Calculated properties

## nitrogen dangling bond with two Si neighbours and one Ga neighbour plus an added H atom, near the interface of Si3N4 grown on the polar faces of Al0.25Ga0.75N, 1.4 Å into the a-Si3N4 layer from interface 1 with the (0001) metal face of Al0.25Ga0.75N
r²SCAN results
remark: one site in one model; shallow levels aren't counted; a lower structure may be missing; the defect moves or rebonds away from this site; the carrier is trapped on other atoms nearby
stable defect charge at EF − EV = 0, with EV that of Al0.25Ga0.75N: 1 e
lowest-energy charge state with the Fermi level at the Al0.25Ga0.75N CBM: 0.00 e